| Compound | Symmetry | Method | Remark | Mixing enthalpy with respect to Amm2 In₄P₃As and Amm2 Al₄P₃As [meV/atom] |
|---|---|---|---|---|
| AlIn₃P₃As | #38 | PBE | doubtful: it includes the strain energy of another functional's geometry | 26.26 |
| Al₂In₂P₃As | #38 | PBE | doubtful: it includes the strain energy of another functional's geometry | 15.16 |